At the TASK level, a near-interface nitrogen vacancy in the hBN/monolayer WSe$_{2}$ heterostructure (1.9 Å into the h-BN from interface 1) (remark: one site in one model; shallow levels aren't counted; includes a wider rearrangement of the stack) shows a stable charge across the gap of monolayer WSe2 of 1 e.
At the TASK level, an O vacancy near the interface of amorphous Al$_{2}$O$_{3}$ on monolayer WSe$_{2}$ (2.1 Å into the amorphous Al2O3 from interface 2, at a site bonded to 3 Al) (remark: one site in one model; shallow levels aren't counted) shows a stable charge across the gap of monolayer WSe2 of 0.00 e.